HSE06 predicts that a defect pair of a Ca atom occupying a Ga lattice site and a Cd atom occupying a Ga lattice site in wurtzite GaN [P6_3mc] (charge +1, spin 3/2, about C1 symmetry, nucleus: Ga with 4 N at 1.92 to 1.96 Å, 1.96 Å from the atom with the most spin, the lower in isotropic coupling's size of 2 such) (remark: a state with opposed spins is lower; the ground state is unsure) has a ⁶⁹Ga quadrupole coupling constant of 22.2 MHz, an asymmetry parameter η of 0.25, a site spin magnetisation (Voronoi-cell integration) of -0.008 electrons, a s contribution to the site's PAW-sphere spin magnetisation of -0.006 electrons, a p contribution to the site's PAW-sphere spin magnetisation of -0.011 electrons and a d contribution to the site's PAW-sphere spin magnetisation of 0.008 electrons. r²SCAN on HSE06 geometries predicts that Fe on Ga's site next to Li on Ga's site in beta-Ga2O3 [C2/m] (charge +1, spin 3, on the Ga site with 4 O at a mean 1.84 Å and the Ga site with 6 O at a mean 2.00 Å, about C1 symmetry, nucleus: Ga with 4 O at 1.82 to 1.90 Å, 5.42 Å from the atom with the most spin) (remark: the sign means little, as η is near 1) has a ⁶⁹Ga quadrupole coupling constant of 21.5 MHz.